DFT results

According to HSE, the (20-1) facet of C12H9I2N3Pb [Cc] (H termination above H and C2I, from the bulk band edges) has an IP of 5.7 eV.

At the r2SCAN+rVV10 level, the (101) facet of CaLa2Se4 [I-42d] (a half-occupied layer of La termination above Se and Ca, from the bulk band edges) shows an IP of 4.4 eV.

According to r²SCAN, the (011) facet of Nd3TaO7 [C2221] (O termination above O, O and 2 O, from the bulk band edges) (remark: 4f levels left out) has an IP of 6.2 eV.

At the HSE level, the (10-10) surface of C40 CrSi2 [P6222] (ending in half a plane of Si over Si, from the bulk band edges) shows an IP of 4.7 eV.

At the r²SCAN level, the (11-20) surface of Cu3VTe3Se [R3m] (ending in half a plane of Cu2Te2 over CuVTeSe, from the bulk band edges) shows an IP of 4.4 eV.

According to r²SCAN, the (0001) facet of alpha-hexaboron monoxide (O termination above 3 B, from the bulk band edges) has an IP of 5.6 eV.

At the HSE level, the (11-1) facet of MnNb3O6 [C2/m] (2 O termination above O, from the bulk band edges) shows an IP of 3.8 eV.

According to HSE, the (001) facet of BaFeSi4O10 [P21212] (Ba termination above 2 O, from the bulk band edges) has an IP of 3.7 eV.

According to r²SCAN, the (101) facet of ordered BeSn0.5Ge0.5P2 [I-4] (Be termination above P, from the bulk band edges) has an IP of 5.3 eV.

At the r²SCAN level, the (001) surface of Eu(BH4)2 [Pbcn] (ending in H over H, from the bulk band edges) shows an IP of 4.0 eV.

According to r²SCAN, the (210) facet of layered antiperovskite Na4OI2 (Na4OI2 termination above Na4OI2, from the bulk band edges) has an IP of 4.3 eV.

At the r²SCAN level, the (311) facet of MgAgAs-type ScAuSn (a half-occupied layer of Au termination above Sn, from the bulk band edges) shows an IP of 4.2 eV.